Simulation summary

Calculations on Ge(100)-(2×1):Cl (one Cl per dimer atom) with 6.3 O per nm² adsorbed (1.28 nm² surface cell) with r2SCAN+rVV10 (remark: a rebuilt layer, which a real surface needn't reach) yield a total number of ruptured back bonds in the cell of 10.